Calculated properties

When chalcostibite CuSbS2 [Pnma] (+1% uniaxial strain along [001], other dimensions held) is calculated with DFT-HSE06, the calculated E_g (direct) is 1.586 eV. As measured, unstrained CuSbS2 (Pnma) has a smallest direct gap of 1.6 eV (300 K, optical absorption). We ran N12-SX on monoclinic K2HfF4BrCl [Cm, #8] and found that its calculated E_g (direct) is 6.767 eV. We ran DFT-PBEsol on trigonal SrIrRhSe6 [P312, #149] and found that its DOS near E_F (about ±0.2 eV) is 0.377 states/eV per atom, its shear modulus (VRH average) is 21.38 GPa, its E_Hill is 58.60 GPa, its elastic constant C11 is 124.0 GPa, its elastic constant C12 is 78.24 GPa and its elastic constant C13 is 54.90 GPa. When Cd2GeSiP4 [I-4] is calculated with TASK, the hole effective mass (harmonic mean over directions) is 0.309 mₑ. When beta-cristobalite SiO2 [I-42d, #122] is calculated with DFT-r2SCAN, the lowest zone-center optical phonon frequency (negative if imaginary) is 140.4 1/cm, the orientation-averaged phonon thermal conductivity at 300 K is 11.40 W m⁻¹ K⁻¹, the κ_L perpendicular to c at 300 K is 11.67 W m⁻¹ K⁻¹, the c-axis lattice thermal conductivity at 300 K is 10.85 W m⁻¹ K⁻¹ and the κ_l,avg (300 K, no isotope scattering) is 11.42 W m⁻¹ K⁻¹. Experimentally, SiO2 (amorphous, fused silica) has a thermal conductivity of 1.4 W/(m K) (bulk). Experimentally, SiO2 (phase not stated) has a thermal conductivity of 6.21 W/(m K) (single crystal, in the basal plane, 300 K). Experimentally, SiO2 (quartz, P3121) has a thermal conductivity of 9.2 W/(m K) (single crystal, along c, 298 K). When monoclinic Sr4Br3Cl5 [Pm, #6] (+3.6% [100]/[010] shear strain) is calculated with DFT-PBEsol, the strain energy is 1.188 meV atom⁻¹ and the shear stress is 0.342 GPa. When orthorhombic AgSn2Te3 [Immm, #71] is calculated with r2SCAN+rVV10, the DOS near E_F (about ±0.2 eV) is 0.365 states/eV per atom. When ScMoSnN [P-6m2] is calculated with rSCAN, the DOS near E_F (about ±0.2 eV) is 0.395 states/eV per atom. When orthorhombic Zr3NiO [Cmcm, #63] (under biaxial strain of +2% in the (001) plane, other dimensions fixed) is calculated with DFT-PBEsol, the DOS near E_F (about ±0.2 eV) is 0.714 states/eV per atom, the strain energy is 14.71 meV atom⁻¹ and the mean in-plane normal stress in the tension-positive convention is 7.157 GPa. When rhombohedral Sc2InAl2N5 [R3m, #160] is calculated with DFT-r2SCAN, the lowest zone-center optical phonon frequency (negative if imaginary) is 107.7 1/cm, the orientation-averaged phonon thermal conductivity at 300 K is 8.172 W m⁻¹ K⁻¹, the κ_L perpendicular to c at 300 K is 8.965 W m⁻¹ K⁻¹, the c-axis lattice thermal conductivity at 300 K is 6.584 W m⁻¹ K⁻¹ and the κ_l,avg (300 K, no isotope scattering) is 8.176 W m⁻¹ K⁻¹. When monoclinic InSb3STeSe4 [Cm, #8] is calculated with r2SCAN+D3(BJ), the ΔH_f is -0.36 eV atom⁻¹. When Ni4BiP3Te4 [P3m1] is calculated with revTPSS, the DOS near E_F (about ±0.4 eV) is 0.482 states/eV per atom. When orthorhombic Rb2TaNbS6 [Imm2, #44] is calculated with MACE-MPA-0+D3(BJ) (machine-learned potential) (remark: doubtful: it relaxed to a cell whose proportions differ from the given one's by over 8%), the atomic volume is 27.3 Å³/atom. When NiCu4 [I4/m] (on the lattice of TiCu4) is calculated with DFT-PBEsol, the lowest zone-center optical phonon frequency (negative if imaginary) is 139.7 1/cm. When GePTe3 [R-3] (-3% biaxial strain in the (0001) plane) is calculated with r2SCAN+D3(BJ) (remark: doubtful: it relaxed to a cell whose proportions differ from the given one's by over 8%; without LO-TO splitting), the highest optical phonon frequency at Γ is 311 1/cm. We ran PET-OMAD-S (machine-learned potential) on cubic Cs2SrCdCl6 [Fm-3m, #225] and found that its compression modulus is 28 GPa. We ran DFT-PBEsol on monoclinic In6P3SbAs2 [Cm, #8] and found that its shear modulus (VRH average) is 26.93 GPa, its E_Hill is 69.84 GPa, its Hill-averaged Poisson ratio is 0.297, its theoretical Vickers hardness (H_v, empirical model) is 4.067 GPa, its longitudinal wave velocity of the polycrystalline aggregate is 4.208 km s⁻¹ and its isotropic aggregate V_S is 2.263 km s⁻¹. When TeSeO4 [C2221] is calculated with DFT-PBEsol (remark: doubtful), the hole effective mass (harmonic mean over directions) is 2.524 mₑ. We ran DFT-PBEsol on CaAl2C2 [P-3m1] and found that its calculated energy gap is 0.75 eV. When tetragonal Nb3Mo5 [P4mm, #99] is calculated with PET-MAD-S 1.6 (machine-learned potential), the ΔH_f is -0.06 eV atom⁻¹. We ran PET-MAD-S 1.6 (machine-learned potential) on tetragonal Hf5Pt3 [P-4m2, #115] (+2% strain applied along the [001] axis) and found that its strain energy is 4.868 meV atom⁻¹ and its uniaxial stress σ (positive in tension) is 4.230 GPa. When tetragonal Lu2GeMoO8 [I-4, #82] (lattice fixed to that of La2GeMoO8) is calculated with DFT-HSE06, the calculated energy gap is 3.66 eV. We ran DFT (LDA) on AuInSn [P63mc] and found that its atomic volume is 23.1 Å³/atom. We ran DFT-r2SCAN on cubic Co6SiGe [Fm-3m, #225] and found that its ΔH_f is -0.05 eV atom⁻¹.